1. orthorhombic In₃AlP₃Sb (No. 25): DFT (r2SCAN) (remark: without LO-TO splitting) maximum zone-center phonon frequency (no LO-TO splitting) 391 1/cm
2. rhombohedral Cd₃ZnSTe₃ (No. 160), (112̄0) biaxial strain, ε = -1.5%: Stillinger-Weber (force field) (remark: without LO-TO splitting) maximum zone-center phonon frequency (no LO-TO splitting) 347 1/cm
3. cubic TiCu₂Al (No. 225), (001) biaxial strain, ε = +0.8%: hybrid DFT (HSE06) (remark: without LO-TO splitting) maximum zone-center phonon frequency (no LO-TO splitting) 298 1/cm
4. cubic BaLu₂S₄ (No. 227): DFT (PBEsol) (remark: without LO-TO splitting) maximum zone-center phonon frequency (no LO-TO splitting) 326 1/cm